Simulation summary

With rev-vdW-DF2, we obtain for a Sn substitutional on Sb in Al<sub>2</sub>PSb (I-42d, No. 122) (substituted fraction x = 1/16) (remark: doubtful: the moment doesn't fit the electron count, so bands are partly filled on this k-mesh) a net spin magnetic moment per cell of 0.562 μB and a maximum site-projected spin moment of 0.140 μB.
With r²SCAN, we obtain for neutral interstitial Cu in Lu<sub>2</sub>GeSiO<sub>7</sub> (Cm, No. 8) (33-atom supercell) a net spin magnetic moment per cell of 1 μB and a maximum site-projected spin moment of 0.095 μB.
Calculations on an As substitutional on Co in Mn<sub>2</sub>CoAl (F-43m, No. 216) (substituted fraction x = 1/8) with HSE (remark: doubtful: the run may have ended in a false, metastable or unconverged electronic or spin state) yield a net spin magnetic moment per cell of 70 μB and a maximum site-projected spin moment of 3.973 μB.
Calculations on an Y substitutional on Sr in SrSc<sub>2</sub>TiO<sub>6</sub> (Pmn2<sub>1</sub>, No. 31) (substituted fraction x = 1/4) with GGA-PBEsol yield a net spin magnetic moment per cell of 1 μB and a maximum site-projected spin moment of 0.309 μB.
With r²SCAN, we obtain for a Bi substitutional on S (next to 1 Ag, 2 Y and 1 Zr) in YAgZrS<sub>4</sub> (Imma, No. 74) (substituted fraction x = 1/16) (remark: doubtful) a net spin magnetic moment per cell of 0.333 μB and a maximum site-projected spin moment of 0.113 μB.
Calculations on a Se substitutional on Br in LiBr (P4<sub>2</sub>/mnm, No. 136) (substituted fraction x = 1/16) with GGA-PBEsol yield a net spin magnetic moment per cell of 0.998 μB and a maximum site-projected spin moment of 0.487 μB.
Calculations on Sn substituting for As (site 2 of 6) in In6GaPAs6 (Cm) (1 in 18) with r²SCAN (remark: doubtful: the moment doesn't fit the electron count, so bands are partly filled on this k-mesh) yield a net spin magnetic moment per cell of 0.556 μB and a maximum site-projected spin moment of 0.080 μB.
With TPSS, we obtain for Fe substituting for In in delafossite AgInO2 (R-3m) (25% Fe) a net spin magnetic moment per cell of 5 μB and a maximum site-projected spin moment of 4.018 μB.
With r²SCAN, we obtain for the neutral O self-interstitial in NiCO<sub>5</sub> (P1, No. 1) (35-atom supercell) (remark: doubtful: a missing or small moment may come from starting with too little spin, or none) a net spin magnetic moment per cell of 10 μB.
Calculations on Sb substituting for Hg in Ag2HgSiS4 (Pmn21) (1 in 4) with DFT-LDA yield a net spin magnetic moment per cell of 1 μB and a maximum site-projected spin moment of 0.604 μB.
With optB88-vdW, we obtain for Se substituting for N in Al6C3N2 (R-3m) (1 in 8) (remark: doubtful) a net spin magnetic moment per cell of 0.125 μB and a maximum site-projected spin moment of 0.003 μB.
With HSE, we obtain for a Mn substitutional on Fe in Sr<sub>3</sub>RuFe<sub>2</sub>O<sub>9</sub> (P-3m1, No. 164) (substituted fraction x = 1/6) a net spin magnetic moment per cell of 29 μB and a maximum site-projected spin moment of 3.989 μB.
With GGA-PBEsol, we obtain for a Fe substitutional on Zn (4-fold site) in ordered inverse spinel Zn<sub>2</sub>TiO<sub>4</sub> (substituted fraction x = 1/8) a net spin magnetic moment per cell of 4.001 μB and a maximum site-projected spin moment of 3.305 μB.
With HSE, we obtain for a Si substitutional on Sb (site 1 of 4) in Al<sub>7</sub>P<sub>2</sub>AsSb<sub>4</sub> (R3m, No. 160) (substituted fraction x = 1/16) (remark: doubtful) a net spin magnetic moment per cell of 0.000 μB and a maximum site-projected spin moment of 0.000 μB.
With GGA-PBEsol, we obtain for a neutral Na vacancy (site 2 of 2) in Na<sub>2</sub>AgTlF<sub>6</sub> (R3, No. 146) (30-atom supercell) a net spin magnetic moment per cell of 1 μB and a maximum site-projected spin moment of 0.403 μB.
Calculations on a Cl substitutional on S (site 3 of 3) in Cu<sub>2</sub>ZnSnS<sub>4</sub> (Pmn2<sub>1</sub>, No. 31) (substituted fraction x = 1/16) with DFT-LDA yield a net spin magnetic moment per cell of 0.950 μB and a maximum site-projected spin moment of 0.262 μB.
With r²SCAN, we obtain for a Zr substitutional on Cd in wurtzite CdTe (substituted fraction x = 1/18) (remark: doubtful: the moment doesn't fit the electron count, so bands are partly filled on this k-mesh) a net spin magnetic moment per cell of 1.75 μB and a maximum site-projected spin moment of 1.094 μB.
With DFT-LDA, we obtain for a Sb substitutional on Se in Al<sub>4</sub>C<sub>2</sub>SSe (I-4, No. 82) (substituted fraction x = 1/8) a net spin magnetic moment per cell of 1 μB and a maximum site-projected spin moment of 0.480 μB.
With PBEsol+D3, we obtain for O substituting for F (site 6 of 6) in ZnAs2F12 (P-1) (1 in 36) a net spin magnetic moment per cell of 1 μB and a maximum site-projected spin moment of 0.936 μB.
With TASK, we obtain for Ru substituting for Ni in O1-NiO2 (P-3m1) (1 in 9) a net spin magnetic moment per cell of 2 μB and a maximum site-projected spin moment of 1.791 μB.
Calculations on an Yb substitutional on Lu in zircon-type LuVO<sub>4</sub> (substituted fraction x = 1/6) with r²SCAN (remark: doubtful) yield a net spin magnetic moment per cell of 1 μB and a maximum site-projected spin moment of 0.936 μB.
Calculations on a Br substitutional on P in wurtzite BP (4.17% Br doping) with r²SCAN (remark: doubtful) yield a net spin magnetic moment per cell of 0.148 μB and a maximum site-projected spin moment of 0.018 μB.
With GGA-PBEsol, we obtain for Ni substituting for Ca in K2NiF4-type Ca2SiO4 (I4/mmm) (10% Ni) a net spin magnetic moment per cell of 2 μB and a maximum site-projected spin moment of 1.536 μB.
With r²SCAN, we obtain for a Sb substitutional on Ge (site 2 of 2) in Sn<sub>2</sub>GeSi<sub>5</sub> (P3m1, No. 156) (substituted fraction x = 1/6) (remark: doubtful) a net spin magnetic moment per cell of 0.367 μB and a maximum site-projected spin moment of 0.021 μB.
With HISS, we obtain for a Pb substitutional on Ni (site 2 of 2) in La<sub>4</sub>Ni<sub>3</sub>O<sub>8</sub> (I4/mmm, No. 139) (substituted fraction x = 1/6) a net spin magnetic moment per cell of 4 μB and a maximum site-projected spin moment of 0.892 μB.
With GGA-PBEsol, we obtain for a Pd substitutional on Si in SiO<sub>2</sub> (P6<sub>3</sub>22, No. 182) (substituted fraction x = 1/12) a net spin magnetic moment per cell of 2 μB and a maximum site-projected spin moment of 0.886 μB.
Calculations on Ge substituting for As in K2NaInAs2 (C2/c) (1 in 8) with GGA-PBEsol yield a net spin magnetic moment per cell of 1 μB and a maximum site-projected spin moment of 0.303 μB.
With CAM-B3LYP, we obtain for In substituting for Sr in Sr4GeS5 (I4) (1 in 16) a net spin magnetic moment per cell of 1 μB and a maximum site-projected spin moment of 0.288 μB.
With rVV10, we obtain for a Sb substitutional on Se (site 1 of 3) in In<sub>4</sub>Se<sub>3</sub>S (Imm2, No. 44) (substituted fraction x = 1/12) (remark: doubtful) a net spin magnetic moment per cell of 0.145 μB and a maximum site-projected spin moment of 0.037 μB.
Calculations on a neutral N vacancy (next to 2 Ge and 2 Si) in SnGe<sub>2</sub>Si<sub>3</sub>N<sub>8</sub> (Imm2, No. 44) (28-atom supercell) with DFT-LDA (remark: doubtful) yield a net spin magnetic moment per cell of 0.361 μB and a maximum site-projected spin moment of 0.142 μB.
With AM05, we obtain for a Pt substitutional on W in SrWO<sub>4</sub> (C2/c, No. 15) (substituted fraction x = 1/4) a net spin magnetic moment per cell of 1.96 μB and a maximum site-projected spin moment of 0.617 μB.
Calculations on a neutral Li vacancy in B3 LiCl (54-atom supercell) with r²SCAN yield a net spin magnetic moment per cell of 1 μB and a maximum site-projected spin moment of 0.163 μB.